Computed values

Within HSE06 on r2SCAN geometries, Zn-site-doped ZnO (P63mc, [Y]/([Y]+[Zn]) = 6.25%, N_Y = 2.6×10²¹ cm⁻³) (periodic array of neutral dopants, at the undoped r2SCAN lattice, no spin-orbit coupling) (remark: this method missed its lab check) is found to have a Drude effective mass in the c direction of the dopant-free host with the same number of electrons in rigid bands of 0.538 m₀ and an optical mass tensor component normal to c for undoped host bands rigidly filled to the same electron density of 0.557 m₀.